KY2Ti2O5S2 (space group P4/mmm) by DFT (r2SCAN) -> σ_abs/V for a small spherical nanoparticle in water at λ = 400–700 nm 0.91 μm²/μm³, σ_abs/V for a small spherical nanoparticle in water at λ = 700–1350 nm 4.8 μm²/μm³
Au10Al2Bi (space group Fmmm) by DFT (r2SCAN) -> σ_abs/V for a small spherical nanoparticle in water at λ = 400–700 nm 19 μm²/μm³, σ_abs/V for a small spherical nanoparticle in water at λ = 700–1350 nm 2.9 μm²/μm³
Sc6Pd5 (space group Cmmm) by DFT (r2SCAN) -> σ_abs/V for a small spherical nanoparticle in water at λ = 400–700 nm 30 μm²/μm³, σ_abs/V for a small spherical nanoparticle in water at λ = 700–1350 nm 5.8 μm²/μm³
Sr2NiPd4Ga3 (space group P-4m2) by DFT (r2SCAN) -> σ_abs/V for a small spherical nanoparticle in water at λ = 400–700 nm 26 μm²/μm³, σ_abs/V for a small spherical nanoparticle in water at λ = 700–1350 nm 5.2 μm²/μm³